Au4 Ge4 Sr3 in Immm / r²SCAN / E_f -0.65 eV atom⁻¹
SrAl2O4 in P21, (011) surface / r²SCAN+rVV10 / surface formation energy 1.59 J/m2
In2 Sn1 Tm1 in P4/mmm / r²SCAN / bulk modulus B 64 GPa
Y8ReSi7O28 in P1 / r²SCAN / E_f -3.34 eV atom⁻¹
(100)-oriented ordered Cd0.875Zn0.125Te surface in F-43m / r²SCAN / surface formation energy 0.35 J/m2
Zr5Ga3 in I4/mcm, (321) surface / r²SCAN / surface formation energy 1.83 J/m2
Al12 Mo1 O24 Se2 Sr7 in Cm / r²SCAN (remark: the magnetic order is undecided) / total magnetic moment per atom 0.09 μ_B/atom
Fe1 Mg7 Mo15 O56 V1 in P1 / r²SCAN+U (remark: the magnetic order is undecided) / total magnetic moment per atom 0.06 μ_B/atom